DFT results

We ran r2SCAN on NaFeAlH6 (space group P312) (+1.5% biaxial strain in the (0001) plane) (remark: doubtful) and found that its hole effective mass (harmonic mean over directions) is 6.511 m_0.
We ran WC on Fr2TeCl6 (space group Fm-3m, No. 225) and found that its conduction-band effective mass is 0.79 m_0.